DFT results

reactant complex of the gas-phase reaction Si(CH3)2(N(CH3)2)2 + cyclo[NHSiH2NHSiH2] → Si(CH3)2(N(CH3)2)(cyclo[NSiH2NHSiH2]) + HN(CH3)2, singlet; second reactant: a molecular model of a silazane ring of two Si; surface modeled: silicon nitride
functional: ωB97X-D3(BJ)
N–Si distance for the extra bond between the two reactants: 2.49 Å
Mayer bond order for the additional inter-reactant N-Si bond: 0.20
Σq_Hirshfeld (atoms of reactant 1): 0.18 e

gaseous HNSi⁻, doublet, anion of: iminosilylene
functional: ωB97X-D3(BJ)
remark: more diffuse functions might bind the anion more; the ion is at best metastable
interatomic distance d(N-Si): 1.637 Å
interatomic distance d(N-H): 1.015 Å
H-N-Si bond angle: 121 degrees